Simulation summary

crystal, space group, case, theory, remark, result
Na2AgNiF6, P21/c, -, r2SCAN, -, largest atomic moment 1.71 μB; magnetisation 0.00 T; size of the spin polarisation at Fermi level 0.00 %; lead of parallel spins over the best other order -57.4 meV per magnetic atom
AlVSiBO₆, No. 14, "double counting: following, bands: r2scan, kelvin: 600", r2SCAN+DMFT at 600 K, -, "magnetic ions' share of the states at the poorer edge of the gap by DMFT, taken as 0 if there is no gap or a wide band sets it 90 %"
Zn₂S₃, No. 4, -, r2SCAN+rVV10, -, energy of formation -0.75 eV/atom
(001) Ni₂CrO₅ surface, No. 141, -, r2SCAN+U, -, surface energy 0.87 J/m2
NiW₂O₇, No. 4, -, r2SCAN+U+rVV10, the magnetic order is undecided, largest atomic moment 1.67 μB; magnetisation 0.21 T; lead of parallel spins over the best other order 0.0 meV per magnetic atom
Ga7B3, C2/m, -, r2SCAN, -, volume 16.4 Å³/atom
TiMoBe₄, No. 194, -, PBEsol, -, density 4.77 g/cm³; energy above competing phases 14 meV/atom; states at Fermi level 0.50 per eV per atom
CsFeO2, P212121, transition: Néel, "r2SCAN fit to orders, Monte Carlo", -, Néel temperature by the fit to orders 1187 K
Sn3NbTe5, Cmcm, -, r2SCAN+rVV10, -, energy of formation -0.08 eV/atom
MgSc₂ZrO₆, No. 146, -, r2SCANh, -, volume 11.6 Å³/atom
SmBe₂ScS₅, No. 20, -, r2SCAN+rVV10, -, energy of formation -1.68 eV/atom
TiCu3Si3, Cmcm, -, r2SCAN, -, volume 12.7 Å³/atom
FeRuSi, Pnma, "double counting: fixed, bands: pbesol, kelvin: 600", "PBEsol+DMFT at 600 K with a fixed double counting, paramagnetic", -, "paramagnet's gap by DMFT 0.0 eV; mass enhancement by DMFT 1.43; electronic heat capacity coefficient γ by DMFT, per formula unit 9.0 mJ/(mol K²); paramagnet's largest lasting local moment along one axis by DMFT 0.42 μB; largest instantaneous local moment along one axis by DMFT 1.75 μB"
NiAl3O6, R3, -, r2SCAN, -, bulk modulus 245 GPa
Ge₂SiP₄, No. 62, -, r2SCAN+rVV10, -, volume 21.4 Å³/atom
ZrO(CO3), P-1, -, r2SCAN+rVV10, -, calculated band gap 4.31 eV